{"compound": "Mo(110) (clean surface)", "system": "ordered monolayer of the phosphonic acid C12H27O3P (R-PO(OH)2 → RPO3* + H2, R = dodecyl), molecular coverage 4.77 nm⁻², 1 per periodic cell", "method": "rev-vdW-DF2", "remark": "this kind of calculation missed its lab check", "monolayer thickness (top atom of the uncoated surface to top atom of the molecules, excluding H) [angstrom]": 15.7}
{"compound": "two-atom system of uncharged Al and Sn in free space", "system": "ΔE = E_pair − ΣE_atom, lowest electronic state identified", "method": "scalar-relativistic LDA", "remark": "not checked against measurements", "pair potential V(r) at r = 0.2 Å [eV]": 11455.6, "pair potential V(r) at r = 0.25 Å [eV]": 7050.4, "pair potential V(r) at r = 0.3 Å [eV]": 4681.9, "pair potential V(r) at r = 0.35 Å [eV]": 3261.4, "pair potential V(r) at r = 0.45 Å [eV]": 1656.8, "pair potential V(r) at r = 0.5 Å [eV]": 1219.9}
{"compound": "reactant complex of the gas-phase reaction Ru(C2H5)Cp(CO) + Si(OH)2(OSiH3)2 → RuH(OSi(OH)(OSiH3)2)(C2H5)Cp(CO)", "system": "singlet; second reactant: a molecular model of a geminal silanol; surface modeled: silica", "method": "ωB97M-V//ωB97X-D3(BJ)", "remark": "not checked against measurements", "ΔH_298 with respect to the isolated reactants [kJ mol⁻¹]": -41.7}
{"compound": "EI fragmentation Os(OH)3 + e⁻ → [OH]⁺ + Os(OH)2 + 2e⁻ (gas phase)", "method": "B2GP-PLYP-D3(BJ)//ωB97X-D3(BJ)", "remark": "not checked against measurements; includes a large, rough spin-orbit shift; a ground state's spin is unsure", "0 K thermochemical threshold energy [eV]": 16.43}